Calculated properties

With LAK on r2SCAN geometries, we obtain for an O atom (bonded to 2 In and 1 Ga; 3.05 Å from the defect) at interstitial H (charge -1; as H on metal; nearest metals In at 1.9 Å, In at 2.0 Å, Ga at 2.6 Å, Ga at 3.1 Å and In at 3.1 Å) in amorphous InGaZnO_x (In/Ga/Zn molar ratio 2/2/1) (remark: such values missed their lab check; a learned potential made the glass; usually not the lowest form at this charge) a quadrupole coupling C_Q of ¹⁷O of 5.06 MHz.

With optB88-vdW//r2SCAN+rVV10, we obtain for the reaction Mo(NMe2)4 → Mo(NMe2)3* + NMe2* (Mo(NMe2)4 = tetrakis(dimethylamido)molybdenum) on clean W(110) surface (slab cell with a surface area of 1.13 nm²) (remark: r2SCAN+rVV10 missed its lab check on barriers; a higher saddle may lie on the way; other bonds change too) a transition-state energy (relative to the separated reactants) of -4.17 eV.

Calculations on an O atom (bonded to 3 Ru of the surface; accepting an H bond from O) of reacted O3 (split into H2O2 (with H2 from the slab, on Ru) and O (on Ru)) on (0001) surface of ruthenium with every fcc hollow occupied by one hydrogen atom (coverage 0.99 × 10¹⁴ cm⁻²) with RPBE ΔSCF on r2SCAN+rVV10 geometries (remark: other products may be lower) yield a core-level O 1s binding energy (from the Fermi level, calibrated to one measured line) of 529.94 eV.

With DFT-PBEsol, we obtain for the band of the Al-O stretch of OH2 bonded to Al (mixed with the motion of the slab's own bonds; 2 modes per cell) on AlN(0001) with 0.75 ML OH and 0.25 ML H₂O on the top-layer Al atoms (A_cell = 1.0 nm²) (remark: not checked against measurements; the slab has an unscreened polarization field) an infrared intensity (per cell, field normal to the surface) of 6.6 km/mol.

Calculations on an O atom (bonded to 1 In, 1 Ga and 1 Zn at 1.86 to 2.07 Å) in amorphous InGaZnO_x (In/Ga/Zn molar ratio 10/1/1) (defect-free quenched configuration #4) with HSE06 on r2SCAN geometries (remark: such values missed their lab check; a learned potential made the glass) yield a quadrupole coupling C_Q of ¹⁷O of 5.72 MHz.

With DFT-r2SCAN, we obtain for an O atom (bonded to 1 In, 1 Ga and 1 Zn; 2.61 Å from the defect) at an O vacancy holding two H (charge 0; as two H on metals; the missing O was bonded to 2 Ga and 1 Zn; nearest metals Ga at 1.9 Å, Zn at 1.9 Å, Ga at 2.2 Å, Ga at 2.8 Å and In at 3.6 Å) in amorphous InGaZnO_x (In/Ga/Zn molar ratio 2/1/1) (remark: such values missed their lab check; a learned potential made the glass; includes a lasting rearrangement of the glass) a quadrupole coupling C_Q of ¹⁷O of 5.44 MHz and a field-gradient asymmetry η of 0.11.

Calculations on Zr_Ge in zinc blende Ge₀.₅Si₀.₅ (#216) (ordered structure, neutral charge state, off-center Zr, defect concentration 1×10²⁰ cm⁻³) with r2SCAN + T-matrix and Boltzmann transport (remark: this method missed its lab check; the real, disordered material conducts heat much less well) yield a mean phonon-defect scattering rate from the mass change alone (0.5 THz) of 0.00064 ns⁻¹, a mean phonon-defect scattering rate from the mass change alone (1 THz) of 0.011 ns⁻¹, a mean phonon-defect scattering rate from the mass change alone (1.5 THz) of 0.072 ns⁻¹, a mean phonon-defect scattering rate from the mass change alone (2 THz) of 0.36 ns⁻¹, a mean phonon-defect scattering rate from the mass change alone (3 THz) of 5.7 ns⁻¹ and a mean phonon-defect scattering rate from the mass change alone (4 THz) of 4.9 ns⁻¹.

Calculations on one impact of a neutral 14.3 eV Xe atom on clean Pt(111) surface (approach at 45° from perpendicular, extrapolated incoming path passing two first-layer Pt atoms at 0.89 and 1.11 Å, target temperature 0 K, depth increasing inward from the highest host atom) with r2SCAN molecular dynamics (remark: one trajectory, not a mean) yield a kinetic energy of the projectile (at 87.8 fs) of 4.95 eV, a kinetic energy of the projectile (at 95.7 fs) of 4.66 eV, a kinetic energy of the projectile (at 140.4 fs) of 6.41 eV, a kinetic energy of the projectile (at 182.4 fs) of 6.55 eV, a kinetic energy of the projectile (at 203.4 fs) of 6.52 eV and a kinetic energy of the projectile (at 245.5 fs) of 6.46 eV.

With r2SCAN+rVV10, we obtain for the reaction Ru(chd)(CO)3 → Ru(chd)(CO)2* + CO (neutral ligand's displacement; chd = 1,3-cyclohexadiene) on (0001)-oriented α-Al₂O₃ with a hydroxylated surface, 15.3 bridge-bonded OH per nm² (lateral cell area of 1.37 nm²) (remark: the saddle may be that of another motion) a zero-point correction to the activation barrier (from the adsorbed state) of -0.06 eV and a zero-point correction to the transition-state energy (relative to the separated reactants) of -0.06 eV.

Calculations on Pd in solid solution in Si₂Ti (#70) (Δμi ≤ 0 and vacancy E_f ≥ 0 as the only bounds on the rich limits, no limits from other compounds) with optB86b-vdW on r2SCAN geometries (remark: not checked against measurements) yield an equilibrium activation energy of diffusion as an interstitial, from its most stable site (Ti-rich) of 2.64 eV and an equilibrium activation energy of diffusion as an interstitial, from its most stable site (Si-rich) of 3.01 eV.

Calculations on the gas-phase dissociative ionization e⁻ + NbCl4(SMe) → NbCl4 + SMe⁺ + 2 e⁻ with r2SCAN-D4//ωB97X-D3(BJ) (remark: not checked against measurements) yield a thermochemical threshold energy at 0 K of 11.28 eV.

With PBEsol on HSE06 geometries, we obtain for Ptᵢ in diamond cubic Si (charge +1, spin 1/2, about C2h symmetry, nucleus: Si with 4 Si at 2.32 to 2.37 Å, 3.91 Å from the atom with the most spin, mean of 4 alike) (remark: probably depends on the cell's size; the isotropic part lacks core polarization) an isotropic ²⁹Si hyperfine coupling a of -0.99 MHz and an axial ²⁹Si hyperfine coupling b (A∥ = a + 2b) of -1.76 MHz.

With ωB97M-V//ωB97X-D3(BJ), we obtain for gaseous Ni(EtCp)H (name: (ethylcyclopentadienyl)hydridonickel) a ground-state spin multiplicity of 3.

Calculations on gaseous WF(OH) (name: fluoro(hydroxo)tungsten) with ωB97M-V//ωB97X-D3(BJ) yield a W 5d share of the extra electron's orbital in the relaxed anion of 84 %, a F 2p share of the extra electron's orbital in the relaxed anion of 7 % and a root-mean-square radius of the extra electron's orbital in the relaxed anion of 1.3 Å.

Calculations on w-GaN:In with In at 16.7% of cation sites ((0001) epitaxial film, +2% biaxial strain, alloy modeled by one Ga₄₀In₈N₄₈ SQS) with r2SCAN+rVV10 (remark: the same calculation in HSE06 missed its lab check) yield a computed band gap (counting any defect levels) of 1.60 eV.

Calculations on the reaction Rh(Me-amd)(CO)2(g) → Rh(s) + 11/4 C(s) + CO2(g) + N2(g) + 9/4 CH4(g) (Me-amd: N,N'-dimethylacetamidinate) with rev-vdW-DF2 (remark: this method missed its lab check, putting depositions too far uphill) yield an electronic reaction energy of -2.78 eV, a reaction free energy with each gas at 1 bar (200 °C) of -4.74 eV, a reaction free energy with each gas at 1 bar (300 °C) of -5.10 eV and a reaction free energy with each gas at 1 bar (400 °C) of -5.45 eV.